{"compound": "Sb2AsS2", "space_group": "C2/m", "method": "HSE12s+SOC", "calculated smallest valence-to-conduction band gap at the same k-point [eV]": 0.702}
{"compound": "CdSr2I6", "space_group": "No. 162", "system": "at a pressure of 3 GPa", "method": "r2SCAN+D3(BJ)", "calculated smallest valence-to-conduction band gap at the same k-point [eV]": 2.604}
{"compound": "HfLu2O5", "space_group": "No. 15", "method": "DD-RSH-CAM", "calculated smallest valence-to-conduction band gap at the same k-point [eV]": 7.734}
{"compound": "β-Ga2Se3", "system": "under biaxial strain of -0.8% in the (001) plane", "method": "r2SCAN", "calculated smallest valence-to-conduction band gap at the same k-point [eV]": 1.648, "measured": "unstrained Ga2Se3 (β, Cc): band gap 1.98 eV (300 K, electrical)"}